Simulation summary

- cation-codoped polar orthorhombic Hf0.5Zr0.5O2 containing In (3.12% of cation sites) and Ta (3.12% of cation sites), at zero stress, single quasirandom Hf15Zr15InTaO64 supercell without domain walls, tensor axes: 1 long axis, 3 along P (P = 0 in fluorite): DFT (LDA) (remark: not checked against measurements) piezoelectric tensor component d33 -2.9 pm/V, piezoelectric tensor component d31 -1.6 pm/V, piezoelectric tensor component d32 -2.1 pm/V, piezoelectric tensor component d15 -1.9 pm/V, piezoelectric tensor component d24 8.1 pm/V, d33,f of a substrate-clamped film along the c axis -4.21 pm/V
- polar orthorhombic Pca2_1 phase of ZrO2 with 12.5% of its cations replaced by Y plane by plane in adjacent planes normal to its a axis and 3.12% of its O sites vacant for charge compensation, fully relaxed Zr28Y4O62 supercell, single-domain, x_1 along the long axis and x_3 along P, with P referenced to fluorite: r2SCAN+rVV10 (remark: not checked against measurements; the polar phase is strongly distorted) piezoelectric tensor component d33 -1.7 pm/V, piezoelectric tensor component d31 1.9 pm/V, piezoelectric tensor component d32 -2.3 pm/V, piezoelectric tensor component d15 3.3 pm/V, piezoelectric tensor component d24 21.0 pm/V, d33,f of a substrate-clamped film along the c axis -1.95 pm/V
- AlN (wurtzite), Sc content 25% of all cation sites, adjacent basal planes filled in turn by Sc, Al36Sc12N48 periodic cell, no epitaxial constraint, relaxed lattice, free of domain walls: hybrid DFT (HSE06) piezoelectric tensor component d33 6.8 pm/V, piezoelectric tensor component d31 -2.8 pm/V, piezoelectric tensor component d15 -6.1 pm/V, d33,f of a substrate-clamped film along the c axis 4.59 pm/V
- yttrium-doped wurtzite AlN (50% of cation sites), unstressed single-domain crystal, disorder represented by a single Al24Y24N48 quasirandom cell: DFT (r2SCAN) (remark: the same calculation in r2SCAN+rVV10 missed its lab check) piezoelectric tensor component d33 32.2 pm/V, piezoelectric tensor component d31 -13.4 pm/V, piezoelectric tensor component d15 -3.5 pm/V, d33,f of a substrate-clamped film along the c axis 14.75 pm/V
- polar Pca2₁ HfO2 with cation-site Sc and anion-site H fractions of 3.12% and 1.56% respectively, at zero stress, single quasirandom Hf31ScO63H supercell without domain walls, tensor axes: 1 long axis, 3 along P (P = 0 in fluorite): r2SCAN+rVV10 (remark: not checked against measurements) piezoelectric tensor component d33 -1.9 pm/V, piezoelectric tensor component d31 -2.4 pm/V, piezoelectric tensor component d32 -1.9 pm/V, piezoelectric tensor component d15 -2.4 pm/V, piezoelectric tensor component d24 6.2 pm/V, d33,f of a substrate-clamped film along the c axis -3.26 pm/V
- indium-doped wurtzite GaN (8.33% of cation sites), unstressed single-domain crystal, disorder represented by a single Ga44In4N48 quasirandom cell: hybrid DFT (HSE06) (remark: the same calculation in r2SCAN+rVV10 missed its lab check) piezoelectric tensor component d33 2.9 pm/V, piezoelectric tensor component d31 -1.5 pm/V, piezoelectric tensor component d15 -3.2 pm/V, d33,f of a substrate-clamped film along the c axis 2.14 pm/V
- Mg and Sn co-doped wurtzite AlN (25% and 25% of cation sites, respectively), unstressed single-domain crystal, disorder represented by a single Al24Mg12Sn12N48 quasirandom cell: DFT (LDA) (remark: the same calculation in r2SCAN+rVV10 missed its lab check) piezoelectric tensor component d33 8.9 pm/V, piezoelectric tensor component d31 -3.8 pm/V, piezoelectric tensor component d15 -5.4 pm/V, d33,f of a substrate-clamped film along the c axis 6.16 pm/V
- boron-doped wurtzite GaN (12.5% of cation sites), unstressed single-domain crystal, disorder represented by a single Ga42B6N48 quasirandom cell: r2SCAN+rVV10 (remark: this method missed its lab check; functionals disagree widely) piezoelectric tensor component d33 1.1 pm/V, d33,f of a substrate-clamped film along the c axis 0.69 pm/V
- wurtzite AlN with Be on 8.33% of the cation sites and Si on 8.33% of the cation sites, stress-free, one quasi-random Al40Be4Si4N48 cell, single domain: r2SCAN+rVV10 (remark: this method missed its lab check) piezoelectric tensor component d33 4.8 pm/V, piezoelectric tensor component d31 -1.9 pm/V, piezoelectric tensor component d15 -2.1 pm/V, d33,f of a substrate-clamped film along the c axis 3.75 pm/V
- wurtzite ZnO doped with Hf (2.08% of cation sites), charge-compensated by cation vacancies (2.08% of cation sites), unstressed single-domain crystal, disorder represented by a single Zn46HfO48 quasirandom cell: hybrid DFT (HSE06) (remark: the same calculation in r2SCAN+rVV10 missed its lab check) piezoelectric tensor component d33 12.3 pm/V, piezoelectric tensor component d31 -5.2 pm/V, piezoelectric tensor component d15 -9.6 pm/V, d33,f of a substrate-clamped film along the c axis 7.02 pm/V
- polar orthorhombic (Pca21) HfO2 with Ca on 6.25% of the cation sites and compensating vacancies on 3.12% of the O sites, stress-free, one quasi-random Hf30Ca2O62 cell, single domain, axis 1 the long one and 3 along the polarization as counted from fluorite: hybrid DFT (HSE06) (remark: not checked against measurements) piezoelectric tensor component d33 -1.2 pm/V, piezoelectric tensor component d31 -2.9 pm/V, piezoelectric tensor component d32 -2.2 pm/V, piezoelectric tensor component d15 -3.5 pm/V, piezoelectric tensor component d24 4.9 pm/V, d33,f of a substrate-clamped film along the c axis -2.64 pm/V
- wurtzite ZnO with Li on 16.7% of the cation sites and B on 16.7% of the cation sites, stress-free, one quasi-random Zn32Li8B8O48 cell, single domain: DFT (LDA) (remark: the same calculation in r2SCAN+rVV10 missed its lab check) piezoelectric tensor component d33 14.1 pm/V, piezoelectric tensor component d31 -6.3 pm/V, piezoelectric tensor component d15 -9.9 pm/V, d33,f of a substrate-clamped film along the c axis 7.57 pm/V